Calculated properties

## H-terminated Si(110) (one H per top-layer Si atom), reaction Si-H* + GeCl4 → Si-Cl* + GeHCl3, A = 1.25 nm², P = 10 Pa
transition-state theory on rev-vdW-DF2//r2SCAN+rVV10 results
remark: this method missed its lab check on sticking probabilities
log10(r_net / s⁻¹) per site at 150 °C, competing reactions neglected: -16.0
log10(r_net / s⁻¹) per site at 250 °C, competing reactions neglected: -12.9
log10(r_net / s⁻¹) per site at 350 °C, competing reactions neglected: -10.7
log10(r_net / s⁻¹) per site at 450 °C, competing reactions neglected: -9.2

## hydroxylated hexagonal La2O3(0001), with 10.0 OH per nm², reaction MoCl5 → MoCl4* + Cl* at a full inhibitor layer of aniline (bound by aniline + OH* → C6H6N* + H2O; 3.3 per nm²), 1.20 nm² cell, gas at 10 Pa
transition-state theory on r2SCAN+rVV10 results
remark: not checked against measurements; a higher saddle may lie on the way; an unconfirmed saddle; other bonds change too; the adsorbed precursor is ionized, so this holds only at about one per cell; the inhibitors move aside, over an unknown barrier; the slab has a lower form; the surface has many forms, and lower ones may exist; with estimated vibrations
log10 of the prefactor of the reaction from the adsorbed state in s⁻¹ at 400 °C: 11.2
log k (base 10, k in s⁻¹) for the surface reaction from the adsorbed state at 400 °C: 6.5

## clean Ru(0001), tris(acetylacetonato)ruthenium adsorbed on a full inhibitor layer of aniline (bound by aniline → C6H6N* + ½ H2; 1.9 per nm²), A = 1.57 nm², P = 10 Pa
transition-state theory on optB88-vdW//r2SCAN+rVV10 results
remark: not checked against measurements; it binds more strongly between the inhibitors; rates may be too high at low temperature; with estimated vibrations
log₁₀ of the equilibrium fractional surface coverage of the undissociated molecule at 250 °C, reactions excluded: -4.4

## pristine TiN(100), reaction [C6H13BO2]* + Ru(tmm)(CO)3 → [C6H13BO2]Ru(tmm)(CO)2* + CO (Ru(tmm)(CO)3 = tricarbonyl(trimethylenemethane)ruthenium) at a full inhibitor layer of pinacolborane (bound by HBpin → HBpin*; 2.2 per nm²), less one molecule per cell,, surface cell area 1.78 nm²
r2SCAN+rVV10 results
remark: not checked against measurements; from a constrained structure, not a true saddle; its electronic state is in doubt
transition-state energy relative to the separated reactants: 1.43 eV
ΔE‡ (from the adsorbed state): 2.62 eV

## Cu(100) + ½ ML Cl (4-fold hollow, c(2×2)), HfCl4 adsorbed, surface cell area 1.01 nm²
r2SCAN+rVV10 results
remark: not checked against measurements
adsorption energy of the intact molecule, negative when bound: -0.45 eV

## clean W(110), reaction HfCl4 → HfCl3* + Cl* at a full inhibitor layer of benzoic acid (bound by PhCOOH → C7H5O2* + ½ H2; 2.0 per nm²), less one molecule per cell,, surface cell area 1.48 nm²
r2SCAN+rVV10 results
transition-state Bader charge of the reacting W atom: 0.03 e
transition-state Bader charge of the reacting Hf atom: 1.82 e
transition-state Bader charge of the reacting Cl atom: -0.66 e

## amorphous HfO2 surface with an OH density of 6.7 nm⁻², reaction Hf(NO3)4 → Hf(NO3)3* + NO3* at a full inhibitor layer of aniline (bound by aniline + OH* → C6H6N* + H2O; 4.2 per nm²), less one molecule per cell,, A = 1.19 nm², P = 10 Pa
transition-state theory on rev-vdW-DF2//r2SCAN+rVV10 results
remark: not checked against measurements; from a constrained structure, not a true saddle; one patch of a glass that a learned potential made; the product can fall back, so it assumes a further step that takes 1 s; with estimated vibrations
log10(r_net / s⁻¹) per site at 150 °C, competing reactions neglected: -15.6
log10(r_net / s⁻¹) per site at 250 °C, competing reactions neglected: -15.7
log10(r_net / s⁻¹) per site at 350 °C, competing reactions neglected: -15.7

## SiO2 (amorphous, dried, strained exposed Si, 1.4 free OH/nm²), reaction [C6H5N]H* + Hf(NMe2)4 → [C6H5N]Hf(NMe2)3* + HNMe2 (Hf(NMe2)4 = tetrakis(dimethylamido)hafnium) at a full inhibitor layer of aniline (bound by aniline → C6H6N* + H*; 1.4 per nm²), A = 1.45 nm², P = 10 Pa
transition-state theory on rev-vdW-DF2//r2SCAN+rVV10 results
remark: not checked against measurements; a higher saddle may lie on the way; an unconfirmed saddle; one patch of a glass that a learned potential made; the slab has a lower form; with estimated vibrations
log10(r_net / s⁻¹) per site at 150 °C, competing reactions neglected: -4.8
log10(r_net / s⁻¹) per site at 250 °C, competing reactions neglected: -4.7
log10(r_net / s⁻¹) per site at 350 °C, competing reactions neglected: -4.8

## amorphous Ta2O5 surface with 4.7 OH per nm², after Mo(C6H6)2 adsorption via H transfer from O-H* to a C6H6 ligand, giving O-Mo(C6H6)(C6H6·H)*, reaction Mo(C6H6)(C6H6·H)* + H2 → Mo(C6H6·H)(H2)* + C6H6 (with the co-reactant's H-H bond parted), surface cell area 1.27 nm²
rev-vdW-DF2//r2SCAN+rVV10 results
remark: not checked against measurements; a lower path may exist; from a constrained structure, not a true saddle; one patch of a glass that a learned potential made; the slab has a lower form
ΔE‡ (from the adsorbed state): 1.11 eV
transition-state energy relative to the separated reactants: 1.04 eV

## w-CoO(0001) with a bridging OH density of 5.7 × 10¹⁴ cm⁻² (Co native oxide model), reaction C6H11* + H2O → C6H12O + H* at a full inhibitor layer of 3-hexyne (bound by hexyne + H* → C6H11*; 2.8 per nm²), A = 1.40 nm², P = 10 Pa
transition-state theory on r2SCAN+rVV10 results
remark: this method missed its lab check on layers' densities and losses; a higher saddle may lie on the way; a lower path may exist; includes a rearrangement of the surface; with estimated vibrations
log10 of the prefactor of the reaction from the adsorbed state in s⁻¹ at 250 °C: 13.4
log k (base 10, k in s⁻¹) for the surface reaction from the adsorbed state at 250 °C: -6.9

## bare Pt(111), reaction Ru(tmm)(CO)3 → Ru(tmm)(CO)2* + CO* (Ru(tmm)(CO)3 = tricarbonyl(trimethylenemethane)ruthenium) at a full inhibitor layer of acetic acid (bound by AcOH → C2H3O2* + ½ H2; 7.2 per nm²), 1.67 nm² cell, gas at 10 Pa
transition-state theory on r2SCAN+rVV10 results
remark: not checked against measurements; from a constrained structure, not a true saddle; the final products' energy is unknown; the inhibitors move aside, over an unknown barrier; with estimated vibrations
log10(r_net / s⁻¹) per site at 150 °C, competing reactions neglected: -42.5
log10(r_net / s⁻¹) per site at 250 °C, competing reactions neglected: -34.7
log10(r_net / s⁻¹) per site at 350 °C, competing reactions neglected: -29.4

## amorphous Si3N4 surface with 4.3 NH2 nm⁻² and 4.3 NH nm⁻², reaction N-H* + HfCp(NMe2)3 → N-Hf(C5H5)(NMe2)2* + HNMe2 (HfCp(NMe2)3 = (cyclopentadienyl)tris(dimethylamido)hafnium) at a full inhibitor layer of octylphosphonic acid (bound by OctPO3H2 + NH2* → PC8H18O3* + NH3; 4.3 per nm²), less one molecule per cell,, A = 1.16 nm², P = 10 Pa
transition-state theory on rev-vdW-DF2//r2SCAN+rVV10 results
remark: not checked against measurements; from a constrained structure, not a true saddle; its edge-sharing tetrahedra may be unusually reactive; one patch of a glass that a learned potential made; the reference layer relaxed to a lower form; the slab has a lower form; with estimated vibrations
log k (base 10, k in s⁻¹) for the surface reaction from the adsorbed state at 250 °C: -53.0

## OH-terminated disordered RuO2 layer on Ru(0001) at 3.8 OH/nm², modelling native ruthenium oxide, reaction C4H9S* + H2 → BuSH + H* at a full inhibitor layer of butanethiol (bound by BuSH + OH* → C4H9S* + H2O; 3.8 per nm²), A = 1.57 nm², P = 10 Pa
transition-state theory on r2SCAN+rVV10 results
remark: this method missed its lab check on layers' densities and losses; a structure isn't fully relaxed; its electronic state is in doubt; one patch of a glass that a learned potential made; other bonds change too
log10 of the rate constant of the reverse reaction in s⁻¹ at 250 °C: 2.7
EA (Arrhenius) for volatile product desorption at 250 °C: 1.89 eV
log10(ν_des / s⁻¹) of the gaseous product at 250 °C: 19.2
log10[k_des(product) (s⁻¹)] at 250 °C: 1.0

## model native oxide of Cu: Cu2O(100), bridging OH coverage 5.6 per nm², reaction butanal → butanal* (bound by its C and its O, with one of the surface's OH pulled off it and onto the C), A = 1.43 nm², P = 10 Pa
transition-state theory on rev-vdW-DF2//r2SCAN+rVV10 results
remark: this method missed its lab check on sticking probabilities; the product can fall back, so it assumes a further step that takes 1 s
log10(r_net / s⁻¹) per site at 150 °C, competing reactions neglected: -7.3
log10(r_net / s⁻¹) per site at 250 °C, competing reactions neglected: -8.7
log10(r_net / s⁻¹) per site at 350 °C, competing reactions neglected: -9.6
log10(r_net / s⁻¹) per site at 450 °C, competing reactions neglected: -10.3

## clean Mo(110), reaction AlCl3 → AlCl3* (between the inhibitors) at a full inhibitor layer of butanethiol (bound by BuSH → C4H9S* + ½ H2; 5.9 per nm²), less one molecule per cell,, surface cell area 1.54 nm²
optB88-vdW//r2SCAN+rVV10 results
remark: not checked against measurements; the top may be a constrained point on the way into the layer
transition-state energy relative to the separated reactants: -0.13 eV
ΔE‡ (from the adsorbed state): 0.54 eV